1. Fr2TlNbO4 in I-4: r2SCAN shifted to the HSE06 gap onset of direct absorption at 1 per μm 3.67 eV, theoretical onset above band gap 0.19 eV, onset of direct absorption at 10 per μm 4.02 eV, direct absorption at 589 nm 0.00 per μm, efficiency of an ideal solar cell 0.5 μm thick by direct absorption 0.6 %
2. NaLuSiO4 in Pnma: r2SCAN shifted to the HSE06 gap onset of direct absorption at 1 per μm 6.62 eV, theoretical onset above band gap 0.48 eV, onset of direct absorption at 10 per μm 7.94 eV, direct absorption at 589 nm 0.00 per μm, efficiency of an ideal solar cell 0.5 μm thick by direct absorption 0.0 %
3. Am(OH)2Cl in P2_1/m: r2SCAN shifted to the HSE06 gap onset of direct absorption at 1 per μm 3.40 eV, theoretical onset above band gap 0.02 eV, onset of direct absorption at 10 per μm 3.40 eV, direct absorption at 589 nm 0.00 per μm, efficiency of an ideal solar cell 0.5 μm thick by direct absorption 1.7 %
4. Y3CmV4O16 in C222: r2SCAN shifted to the HSE06 gap onset of direct absorption at 1 per μm 4.49 eV, theoretical onset above band gap 0.35 eV, onset of direct absorption at 10 per μm 5.10 eV, direct absorption at 589 nm 0.00 per μm, efficiency of an ideal solar cell 0.5 μm thick by direct absorption 0.0 %
5. Ba8Zr3Sb4O24 in I4/mmm: r2SCAN shifted to the HSE06 gap onset of direct absorption at 1 per μm 5.93 eV, theoretical onset above band gap 0.83 eV, onset of direct absorption at 10 per μm 6.26 eV, direct absorption at 589 nm 0.00 per μm, efficiency of an ideal solar cell 0.5 μm thick by direct absorption 0.0 %
6. TlSrTeI in R3m: r2SCAN+rVV10 shifted to the HSE06 gap onset of direct absorption at 1 per μm 3.23 eV, theoretical onset above band gap 0.28 eV, onset of direct absorption at 10 per μm 3.57 eV, direct absorption at 589 nm 0.00 per μm, efficiency of an ideal solar cell 0.5 μm thick by direct absorption 3.2 %
7. YBS3 in P2_1/c: r2SCAN shifted to the HSE06 gap onset of direct absorption at 1 per μm 3.01 eV, theoretical onset above band gap 0.15 eV, onset of direct absorption at 10 per μm 3.62 eV, direct absorption at 589 nm 0.00 per μm, efficiency of an ideal solar cell 0.5 μm thick by direct absorption 4.1 %
8. rubidium hexacyanocobaltate(III) (Rb3Co(CN)6) in P2_1/c: r2SCAN shifted to the HSE06 gap onset of direct absorption at 1 per μm 6.96 eV, theoretical onset above band gap 0.09 eV, onset of direct absorption at 10 per μm 7.79 eV, direct absorption at 589 nm 0.00 per μm, efficiency of an ideal solar cell 0.5 μm thick by direct absorption 0.0 %
9. TlTa(PO4)2 in C2/m: r2SCAN shifted to the HSE06 gap onset of direct absorption at 1 per μm 4.96 eV, theoretical onset above band gap 0.36 eV, onset of direct absorption at 10 per μm 5.11 eV, direct absorption at 589 nm 0.00 per μm, efficiency of an ideal solar cell 0.5 μm thick by direct absorption 0.0 %
10. Na3Sc(PO4)2 in C2/m: r2SCAN shifted to the HSE06 gap onset of direct absorption at 1 per μm 6.58 eV, theoretical onset above band gap 0.25 eV, onset of direct absorption at 10 per μm 6.97 eV, direct absorption at 589 nm 0.00 per μm, efficiency of an ideal solar cell 0.5 μm thick by direct absorption 0.0 %
11. Rb2LiPO4 in Cmc2_1: r2SCAN shifted to the HSE06 gap onset of direct absorption at 1 per μm 7.74 eV, theoretical onset above band gap 1.39 eV, onset of direct absorption at 10 per μm 8.31 eV, direct absorption at 589 nm 0.00 per μm, efficiency of an ideal solar cell 0.5 μm thick by direct absorption 0.0 %
12. La2CoGaO6 in R-3: r2SCAN+U shifted to the HSE06 gap onset of direct absorption at 1 per μm 4.00 eV, theoretical onset above band gap 0.32 eV, onset of direct absorption at 10 per μm 4.45 eV, direct absorption at 589 nm 0.00 per μm, efficiency of an ideal solar cell 0.5 μm thick by direct absorption 0.1 %
13. TlUH2F8 in P-1: r2SCAN+rVV10 shifted to the HSE06 gap onset of direct absorption at 1 per μm 5.94 eV, theoretical onset above band gap 1.67 eV, onset of direct absorption at 10 per μm 7.63 eV, direct absorption at 589 nm 0.00 per μm, efficiency of an ideal solar cell 0.5 μm thick by direct absorption 0.0 %
14. K2Co(SO4)2·6H2O Tutton's salt: r2SCAN+U shifted to the HSE06 gap onset of direct absorption at 1 per μm 6.16 eV, theoretical onset above band gap 1.03 eV, onset of direct absorption at 10 per μm 8.69 eV, direct absorption at 589 nm 0.00 per μm, efficiency of an ideal solar cell 0.5 μm thick by direct absorption 0.0 %
15. Tl3CuMn2Cl8 in P-3m1: r2SCAN+U+rVV10 shifted to the HSE06 gap onset of direct absorption at 1 per μm 3.74 eV, theoretical onset above band gap 0.16 eV, onset of direct absorption at 10 per μm 4.71 eV, direct absorption at 589 nm 0.00 per μm, efficiency of an ideal solar cell 0.5 μm thick by direct absorption 0.6 %
16. HoBiI6 in C2: r2SCAN+rVV10 shifted to the HSE06 gap (remark: 4f levels left out) onset of direct absorption at 1 per μm 3.68 eV, theoretical onset above band gap 0.21 eV, onset of direct absorption at 10 per μm 3.75 eV, direct absorption at 589 nm 0.00 per μm, efficiency of an ideal solar cell 0.5 μm thick by direct absorption 0.6 %